| Compound | System | Functional | Remark | Ground-state Zr partial charge from intrinsic atomic orbitals [e] |
|---|---|---|---|---|
| (100)-oriented orthorhombic Hf₀.₅Zr₀.₅O₂ on amorphous SiO₂ | Zr atom (bonded to 1 H at 2.04 Å and 6 O at 2.05 to 2.28 Å; bonded to the added H; 1.4 Å into the orthorhombic Hf0.5Zr0.5O2 from the interface) at an O vacancy with added 2 H (charge 0; 0.3 Å into the amorphous SiO2 from the interface) in a stack | HSE | one small model of the interface; the alloy is an ordered stand-in; atoms move off their sites | 1.61 |